the aqueous oxidation of the Ge-Ge bond of GeH2(GeH3)-GeH3 (a cluster model of germanium) by H2O2 with HF (3 further explicit waters, etchant at 1 mol/L, its parts already together, one-step oxidation) was studied in ωB97M-V/SMD//B3LYP-D4 (remark: this method missed its lab check; probably too high, as this functional overestimates saddles with a long O-O bond), where its Gibbs energy of the transition state relative to the separated reactants (2 Ge-O bonds form, Ge-Ge breaks, O-O breaks and 2 H transfers, 25 °C) equals 165.7 kJ mol⁻¹. the aqueous cleavage of the Y-O bond of Y(OH)F(H2O)-OY(OH)2(H2O) (a cluster model of Y2O3) by water (3 further explicit waters, in pure water, hydrolysis) was studied in ωB97M-V/C-PCM//B3LYP-D4 (remark: this method missed its lab check; includes the metal's uptake of water; the metal may hold too few waters; forms with a further bridge, which can be much lower, were left out), where its Gibbs free energy of activation for Y–O bond cleavage at 25 °C relative to the separated reactants equals -77.0 kJ mol⁻¹ and its G(product complex) − G(separated reactants) at 25 °C equals -87.1 kJ mol⁻¹. Within ωB97M-V/SMD//B3LYP-D4, the aqueous cleavage of the Y-O bond of Y(OH)2(H2O)-OSi(OH)3 (a cluster model of a silicate of Y) by water (3 further explicit waters, in pure water, hydrolysis) (remark: this method missed its lab check; includes the metal's uptake of water; the metal may hold too few waters; forms with a further bridge, which can be much lower, were left out) is found to have a Gibbs free energy of activation for Y–O bond cleavage at 25 °C relative to the separated reactants of -13.5 kJ mol⁻¹. Within PBE0-D3(BJ)/SMD//B3LYP-D4, the aqueous cleavage of the Si-Cl bond of Si(SiH3)3-Cl (a cluster model of silicon after a halogen's etch) by water (1 further explicit water, in pure water, direct path with no adduct) (remark: this method missed its lab check; no saddle was found, so a constrained structure stands in for it) is found to have an activation free energy with respect to the isolated reactants at 25 °C (Si–Cl scission with Si–O formation and H transfer) of 88.4 kJ mol⁻¹. Within ωB97M-V/C-PCM//B3LYP-D4, the aqueous cleavage of the Ga-O bond of Ga(OH)2(H2O)-OZn(OH)(H2O)2 (a cluster model of an oxide of In, Ga, Zn or Sn, such as IGZO or ITO) by OH⁻ (hydrolysis reaction, 3 additional explicit waters, etchant concentration 1 mol/L) (remark: this method missed its lab check; includes the metal's uptake of water; the metal may hold too few waters; forms with a further bridge, which can be much lower, were left out) is found to have a Gibbs free energy of activation for Ga–O bond cleavage at 25 °C relative to the separated reactants of -18.1 kJ mol⁻¹.